First-principles data

Formula, Space group, measured, Theory, Remark, Enthalpy of formation [eV per atom]
SnHgTiTe4, "R3m, no. 160", -, rVV10, -, -0.2
spinel Co3S4, -, "formation enthalpy -359 kJ/mol (cubic, 298 K)", WC, doubtful: it includes the strain energy of another functional's geometry, -0.6